compound, space group, functional, result
Ra3In2O5Br2, I4/mmm, r²SCAN+SOC, valence spin splitting 0.00 meV; valence spin splitting coefficient α 0.00 eV Å; conduction spin splitting 0.00 meV; conduction spin splitting coefficient α 0.00 eV Å
titanium trichloride, P31, r²SCAN+U+rVV10, distance to the next valence band of its spin 0.00 eV; distance to the valence top of the other spin 0.00 eV